DFT results

## PaCdI2F6 (No. 65)
r2SCAN+rVV10 results
lightness in the CIE L*a*b* color space: 67
color coordinate a*: -2
b* coordinate in CIELAB colour space: 5
CIELAB chroma: 5

## Y6PN2S3 (No. 12)
r2SCAN results
principal EFG component V_zz at the P site: -0.69 ×10²¹ V/m²
EFG asymmetry (P): 0.54
principal EFG component V_zz at the N site: -0.69 ×10²¹ V/m²
EFG asymmetry (N): 0.17
magnitude of the N quadrupole coupling constant: 0.342 MHz
position of the highest-frequency peak in the nitrogen NQR spectrum: 0.271 MHz

## Y8C5 (C2/m)
r2SCAN results
K_0: 78 GPa

## Ga5RhTi6 (No. 71)
r2SCAN results
DOS at the Fermi level: 0.63 per eV per atom

## MgIr2Al (Fm-3m)
r2SCAN results
remark: metallic, and in good metals electrons carry most of the heat
Pugh's ductility index (B/G): 1.72
longitudinal sound velocity v_L: 5.33 km s⁻¹
transverse sound velocity: 3.05 km s⁻¹
Debye sound velocity v_D: 3.39 km s⁻¹
Debye temperature T_D: 420 K
theoretical minimum κ_L: 1.1 W/mK

## Ta3Ag2TeS6 (No. 38)
r2SCAN results
principal EFG component V_zz at the Ag site: -8.55 ×10²¹ V/m²
EFG asymmetry (Ag): 0.82
principal EFG component V_zz at the Te site: 84.4 ×10²¹ V/m²
EFG asymmetry (Te): 0.11

## Na2HfP2O8 (No. 147)
r2SCAN results
density-of-states mass of conduction electrons: 2.0 m_e
electron effective density of states (Nc) at room temperature: 7e+19 cm⁻³
energy separation to the next conduction band: 0.17 eV
hole mass: 7.3 m_e
hole DOS mass m_dh: 18 m_e
valence-band effective DOS at room temperature: 1.9e+21 cm⁻³

## Ca8P5 (No. 38)
r2SCAN+rVV10 results
Ca–P nearest-neighbor distance: 2.80 Å

## Pt2Zr (No. 62)
r2SCAN results
absorptive part ε_2 of the interband dielectric function averaged from 800 to 2500 nm: 36

## ZrSb (No. 194)
r2SCAN+rVV10 results
free-carrier plasma frequency: 3.30 eV
rms electron group velocity at E_F: 3.98 ×10⁵ m/s
resistivity–mean free path product (ρλ): 18.8 ×10⁻¹⁶ Ω m²
minimum unscreened plasma frequency: 2.69 eV
ω_p,max: 4.27 eV
product of bulk resistivity and mean free path (ρ_0λ) along the optimal axis: 12.0 ×10⁻¹⁶ Ω m²

## ordered RbYSe0.5S1.5 (No. 156)
r2SCAN+rVV10 results
energy above the convex hull: 5 meV per atom
E_coh: 4.93 eV/atom
D_calc: 3.93 g/cm^3

## Ho2SiO4S (No. 57)
r2SCAN results
principal EFG component V_zz at the Si site: 2.07 ×10²¹ V/m²
EFG asymmetry (Si): 0.09
principal EFG component V_zz at the S site: -3.72 ×10²¹ V/m²
EFG asymmetry (S): 0.05
magnitude of the S quadrupole coupling constant: 6.24 MHz
position of the highest-frequency peak in the sulfur NQR spectrum: 3.12 MHz

## Ti3C2Bi (No. 194)
r2SCAN results
volume: 13.9 Å³ per atom

## IrAcBa2O6 (No. 12)
r2SCAN results
CBM effective mass: 4.60 m_e

## LiNdTi2O6 (Pmc21)
r2SCAN results
remark: 4f levels left out
computed bandgap energy: 3.53 eV

## AuGeSi (Pmm2)
r2SCAN results
average atomic basin volume of gold from Bader analysis: 28.5 Å^3
average atomic basin volume of germanium from Bader analysis: 21.3 Å^3
average atomic basin volume of silicon from Bader analysis: 18.0 Å^3